{"compound": "tetragonal BaSrTa₂N₂O₄", "space_group": "#107", "method": "r2SCAN+D3(BJ)-ATM", "ε(0)": 34.1}